Calculated properties

Ca3O7Sn2 (Cmc21)
functional: GGA-PBEsol
remark: not checked against measurements
static dielectric constant ε_0 (at 0 K): 14.9

cubic BaO3Sn
functional: r²SCAN+rVV10 with PBEsol's Born charges and ε∞
static dielectric constant ε_0 (at 0 K): 18.3